DFT results

compound; symmetry; system; functional; remark; result
LiMgBO3; C2/c; -; r2SCAN; -; "density ρ 2.64 g/cm³; formation energy ΔEcp relative to the most competing phases -8 meV per atom; E_coh per atom 5.70 eV atom⁻¹"
TiP2S6; Fdd2; (111) surface; r2SCAN+rVV10; may be polar; surface formation energy 0.29 J m⁻²
Cu2ZrSn; P6_3/mmc; -; r2SCAN; -; "density ρ 8.31 g/cm³; formation energy ΔEcp relative to the most competing phases 15 meV per atom; E_coh per atom 4.49 eV atom⁻¹; density of states at the Fermi energy 0.17 per eV per atom"
(SeClF5)(SeF6)11; P1; -; optB86b-vdW; -; mean atomic volume 14.2 Å^3/atom